{"formula": "Ta5N6(10-10) (P63/mcm)/CuBS2(101) (I-42d) Schottky contact", "xc": "r²SCAN+rVV10 with HSE06 band edges", "remark": "this method failed a lab check: a barrier's change between two metals on one substrate", "n-type SBH [eV]": 1.42, "p-type SBH [eV]": 1.32}
{"formula": "Cmc21 WP2(021) on P-3m1 Ge2As2Te5(0001)", "xc": "r²SCAN+rVV10 with HSE06 band edges", "remark": "this method failed a lab check: a barrier's change between two metals on one substrate", "n-type SBH [eV]": 0.23, "p-type SBH [eV]": 0.22}
{"formula": "Hf3Si2(100) (P4/mbm)/LaVO4(001) (P21/c) Schottky contact", "xc": "r²SCAN+rVV10 with HSE06 band edges", "remark": "this method failed a lab check: a barrier's change between two metals on one substrate", "n-type SBH [eV]": 0.61, "p-type SBH [eV]": 4.51}
{"formula": "Fe(110) on La-ended La2SiO5(010) (X1 oxyorthosilicate structure)", "xc": "r²SCAN+rVV10 with HSE06 band edges", "n-type SBH [eV]": 2.21}
{"formula": "ScGa2 on InAlP2(110)", "xc": "r²SCAN with HSE06 band edges", "remark": "this method failed its lab check", "n-type SBH [eV]": 0.92, "p-type SBH [eV]": 1.31}
{"formula": "Y on AlGaSb2(110)", "xc": "r²SCAN with HSE06 band edges", "remark": "this method failed a lab check: a barrier's change between two contacts on one III–V crystal; this method failed a lab check: a barrier's change between two nitrides or other such compounds on Si or Ge", "n-type SBH [eV]": 0.33, "p-type SBH [eV]": 0.52}
{"formula": "Im-3m W(110) on Fd-3m Ca2Nb2O7(110)", "xc": "r²SCAN+rVV10 with HSE06 band edges", "remark": "this method failed a lab check: a barrier's change between two metals on one substrate", "n-type SBH [eV]": 0.42, "p-type SBH [eV]": 2.50}
{"formula": "Pd(111) on AlN(10−10)", "xc": "r²SCAN+rVV10 with HSE06 band edges", "n-type SBH [eV]": 3.54}
{"formula": "F as an interstitial at the interface of C49-TiSi2(021) on Si(110)", "case": "1.19×10¹⁴ per cm²", "xc": "r2SCAN", "remark": "another sort of site lies lower; an idealized interface; this method failed its lab check", "Schottky barrier height for electrons [eV]": 0.29, "p-type Schottky barrier height [eV]": 0.49}
{"formula": "LaGe on ZnS(110)", "xc": "r²SCAN with HSE06 band edges", "remark": "this method failed its lab check", "n-type SBH [eV]": 0.82, "p-type SBH [eV]": 2.54}
{"formula": "La2Sb on AlGaAs2(001)", "xc": "r²SCAN with HSE06 band edges", "remark": "this method failed its lab check", "n-type SBH [eV]": 0.61, "p-type SBH [eV]": 1.13}
{"formula": "RhGa on O-terminated diamond(110)", "xc": "r²SCAN with HSE06 band edges", "remark": "this method failed its lab check", "n-type SBH [eV]": 3.73, "p-type SBH [eV]": 1.56}